Calculated properties

With rev-vdW-DF2, we obtain for substitutional In on the Rh site 0.5 Å below the Si-terminated (011) surface of MnP-type RhSi (off-site relaxation of In, indices for a cell with b < a < c) a Δz of In from the topmost clean-surface atoms (positive outward) of 1.01 Å, an off-site displacement of In of 1.64 Å, a nearest-neighbor In–Rh distance of 2.82 Å, a nearest-neighbor In–Si distance of 2.83 Å, a q<sub>Bader</sub>(In) of 0.41 e and a max. host atom displacement of 0.16 Å.

With rev-vdW-DF2, we obtain for the In_Ti defect 4.7 Å beneath the Si-terminated (111) surface of C54-TiSi<sub>2</sub> (lattice constants ordered a < b < c) (remark: the clean surface is partly reconstructed) a Δz of In from the topmost clean-surface atoms (positive outward) of -4.77 Å, an off-site displacement of In of 0.09 Å, a nearest-neighbor In–Si distance of 2.67 Å, a nearest-neighbor In–Ti distance of 3.11 Å, a q<sub>Bader</sub>(In) of 0.28 e and a max. host atom displacement of 0.28 Å.

Calculations on In substituting for one Si atom at a depth of 0.4 Å in Si-terminated NbSi<sub>2</sub>(10-12) with rev-vdW-DF2 yield a Δz of In from the topmost clean-surface atoms (positive outward) of 0.20 Å, an off-site displacement of In of 0.59 Å, a nearest-neighbor In–Si distance of 2.90 Å, a nearest-neighbor In–Nb distance of 2.98 Å, a q<sub>Bader</sub>(In) of 0.06 e and a max. host atom displacement of 0.07 Å.

With rev-vdW-DF2, we obtain for the Cu(111) slab with a single In-for-Cu substitution at 2.1 Å depth a Δz of In from the topmost clean-surface atoms (positive outward) of -1.97 Å, an off-site displacement of In of 0.09 Å, a nearest-neighbor In–Cu distance of 2.61 Å, a q<sub>Bader</sub>(In) of 0.40 e and a max. host atom displacement of 0.22 Å.

With rev-vdW-DF2, we obtain for the In_Cu defect 3.5 Å beneath the Al-terminated (001) surface of θ-CuAl<sub>2</sub> a Δz of In from the topmost clean-surface atoms (positive outward) of -3.24 Å, an off-site displacement of In of 0.23 Å, a nearest-neighbor In–Cu distance of 2.60 Å, a nearest-neighbor In–Al distance of 2.73 Å, a q<sub>Bader</sub>(In) of -1.15 e and a max. host atom displacement of 0.42 Å.

Calculations on a single In-for-Ni substitution 4.0 Å under the mixed Ni–Si termination of NiSi(111) (unit cell with b < a < c) with rev-vdW-DF2 (remark: metastable, as a structure with a displaced host atom lies over 1 eV lower) yield a Δz of In from the topmost clean-surface atoms (positive outward) of -3.84 Å, an off-site displacement of In of 0.14 Å, a nearest-neighbor In–Si distance of 2.55 Å, a nearest-neighbor In–Ni distance of 2.65 Å, a q<sub>Bader</sub>(In) of 0.28 e and a max. host atom displacement of 0.37 Å.

Calculations on Si-terminated IrSi(011) with one Ir atom 3.5 Å below the surface replaced by In (unit cell with b < a < c) with rev-vdW-DF2 (remark: a whole plane shifted sideways, so it may depend on the slab's size) yield a Δz of In from the topmost clean-surface atoms (positive outward) of -3.29 Å, an off-site displacement of In of 0.25 Å, a nearest-neighbor In–Si distance of 2.60 Å, a nearest-neighbor In–Ir distance of 2.72 Å, a q<sub>Bader</sub>(In) of 0.61 e and a max. host atom displacement of 0.50 Å.